Calculated properties

compound & theory & remark & electronic dielectric constant & static dielectric constant \\
\hline
melt-quenched amorphous SiO2-B2O3-La2O3-SrO (14.8 mol% SrO, 13 mol% B2O3 and 10.5 mol% La2O3, balance SiO2) & r2SCAN+rVV10 & a learned potential made the glass & 2.70 & 8.84 \\
melt-quenched amorphous Nb2O5-doped HfO2 (21.2 mol% Nb2O5) & r2SCAN+rVV10 & a learned potential made the glass & 4.74 & 22.2 \\
melt-quenched amorphous Ge0.68Ti0.32O2 & r2SCAN+rVV10 & a learned potential made the glass & 3.29 & 8.82 \\
melt-quenched amorphous Si0.56H0.29N0.15 (2.368 g/cc) & r2SCAN+rVV10 & a learned potential made the glass & 11.7 & 15.9 \\
melt-quenched amorphous Se39Te27Si22Sb12 & r2SCAN+rVV10 & a learned potential made the glass & 7.49 & 11.6 \\
melt-quenched amorphous La0.2Al0.2O0.6 & r2SCAN+rVV10 & a learned potential made the glass & 3.59 & 18.5 \\
melt-quenched amorphous Si0.78La0.22O1.47N0.28 & r2SCAN+rVV10 & a learned potential made the glass & 2.95 & 8.57 \\
amorphous Zr40Hf39Al21 oxynitride with 7% N & r2SCAN+rVV10 & a learned potential made the glass & 4.48 & 20.7 \\
amorphous In55Si25Al13Zn7 oxide & r2SCAN+rVV10 & a learned potential made the glass & 3.49 & 11.1 \\
melt-quenched amorphous SiO2-Al2O3-P2O5 (20.3 mol% Al2O3 and 6.3 mol% P2O5, balance SiO2) & r2SCAN+rVV10 & a learned potential made the glass & 2.31 & 4.72 \\
melt-quenched amorphous Hf0.56Sc0.33Si0.11O0.73N0.73 & r2SCAN+rVV10 & a learned potential made the glass & 5.51 & 22.5 \\
melt-quenched amorphous TiO2-La2O3-SiO2-HfO2 (22.5 mol% SiO2, 15.7 mol% HfO2 and 12.4 mol% La2O3, balance TiO2) & r2SCAN+rVV10 & a learned potential made the glass & 4.12 & 18.4 \\
melt-quenched amorphous HfO2-ZrO2-La2O3-Al2O3 (34.7 mol% ZrO2, 12.6 mol% La2O3 and 7.2 mol% Al2O3, balance HfO2) & r2SCAN+rVV10 & a learned potential made the glass & 4.23 & 20.9 \\
melt-quenched amorphous TiO2-Ta2O5-ZrO2 (29.4 mol% ZrO2 and 22.7 mol% Ta2O5, balance TiO2) & r2SCAN+rVV10 & a learned potential made the glass & 4.80 & 24.6 \\
amorphous Nb78La22 oxide & r2SCAN+rVV10 & a learned potential made the glass & 4.56 & 23.8 \\
melt-quenched amorphous Zr0.87Hf0.13O2 & r2SCAN+rVV10 & a learned potential made the glass & 4.78 & 28.1 \\